Calculated properties

| formula | theory | remark | adatom adsorption energy E_ads (gas-phase atom as zero, negative if bound) [eV] |
|---|---|---|---|
| single adatom of Cu on Ta(110) with one quarter of its top-layer sites taken by Pd | RPBE | the same calculation in r2SCAN+rVV10 missed its lab check on metal adatoms; the added element's arrangement is assumed | -3.018 |
| a single Pt adatom on two layers of pseudomorphic Pt on Ru(0001) | r2SCAN+rVV10 | this method missed its lab check on metal adatoms; the added element's arrangement is assumed | -4.625 |
| single Ir adatom on 1.5% biaxially tensile-strained W(110) | RPBE | the same calculation in r2SCAN+rVV10 missed its lab check on metal adatoms | -7.120 |
| isolated Co adatom on Cu(100) | RPBE | the same calculation in r2SCAN+rVV10 missed its lab check on metal adatoms | -2.613 |
| single adatom of Cu on Mo(110) with one quarter of its top-layer sites taken by Si | r2SCAN+rVV10 | this method missed its lab check on metal adatoms; the added element's arrangement is assumed | -3.621 |
| isolated Cu adatom on one Ir layer pseudomorphic with Rh(111) | r2SCAN+rVV10 | this method missed its lab check on metal adatoms; the program warned about an electronic state; the slab's magnetism may be an artefact; the added element's arrangement is assumed | -3.646 |
| a single Cu adatom on Ir(111) with a quarter monolayer of C | RPBE | the same calculation in r2SCAN+rVV10 missed its lab check on metal adatoms; the added element's arrangement is assumed | -3.199 |
| single Mo adatom on fcc Co(111) | RPBE | the same calculation in r2SCAN+rVV10 missed its lab check on metal adatoms | -3.524 |
| single Mo adatom on the bare Ti termination of TiN(111) | rev-vdW-DF2 | the same calculation in r2SCAN+rVV10 missed its lab check on metal adatoms; the program warned about an electronic state | -4.927 |